First-principles data

Compound, System, Method, Remark, "ΔE_B(O 1s, initial state) with respect to the pristine-film O average [eV]", Initial-state O 1s core-level binding energy shift relative to the same atom in the defect-free structure [eV]
a-InGaO (In:Ga = 2:1), "O atom (bonded to 3 In and 1 Ga; 2.90 Å from the defect) at an O vacancy holding one H (charge +1; as H on metal; the missing O was bonded to 2 In and 1 Ga; nearest metals Ga at 1.9 Å, In at 2.1 Å, In at 2.7 Å, In at 3.3 Å and In at 3.5 Å)", r2SCAN, "not checked against measurements; a learned potential made the glass; without the cell's charged background, about 0.2 eV higher per unit of positive charge; with the core hole its sign may differ", 0.30, 0.13